Sb3AsTe3 (C2/m) by r²SCAN+D3(BJ) => lattice constant a 7.278 Å, lattice constant b 4.208 Å, lattice constant c 27.96 Å
Al2B3N5 (Imm2), Ga substituting for B (site 2 of 2), 1 in 15 by HISS => calculated widest gap near the Fermi level 5.284 eV, calculated gap between filled and empty levels 5.284 eV
IrCo3Ni4 (C2/m), neutral cobalt-on-iridium antisite defect, supercell size: 32 atoms by LDA => density of states within about 0.4 eV of the Fermi level 1.309 states/eV per atom, spin polarisation near the Fermi level -48.88 %, net spin moment of the cell 32.12 μB, largest spin moment on one atom 1.635 μB
NbCu2 (I4/mmm), (101) surface, 10.5 Å film by HSE12s => density of states within about 0.2 eV of the Fermi level 0.521 states/eV per atom
ordered AgFeRh4Al1.5Ga0.5 (I4/mmm) by GGA-PBEsol => density 9.863 g/cm³, mean distance to the nearest neighbour 2.584 Å, lattice constant a 5.953 Å, lattice constant c 12.37 Å, mean distance from Al to its 8 nearest neighbours 2.631 Å, mean distance from Ga to its 8 nearest neighbours 2.557 Å
ordered Ba0.5Sr0.5LaNSe (Pc) by SOGGA (remark: doubtful: it includes the strain energy of another functional's geometry) => energy of mixing from BaLaNSe and SrLaNSe in the Pca21 structure 11.99 meV/atom
ZrNCl, carbon substituting for nitrogen in a sheet, 1 out of 8 by HSE06 => work function 7.04 eV
Ca2IrInN (P4/mmm), oxygen substituting for nitrogen, 1 out of 6 by SevenNet-0 (machine-learned potential) => substitution energy -1.56 eV
IrGe4 (Ccce), (001) surface plane, thickness t = 5.7 Å by r²SCAN+SOC => work function 4.26 eV
MnCN2 (R-3m) by optB88-vdW => largest spin moment on one atom 4.404 μB
Al5P2AsSb2 (Imm2), (100) surface, 6.1 Å film by MS2 => electron affinity 5.00 eV
Cu5Sb (C2/m), (010) surface plane, thickness t = 3.7 Å by GGA-PBEsol (remark: doubtful) => density of states within about 0.2 eV of the Fermi level 0.355 states/eV per atom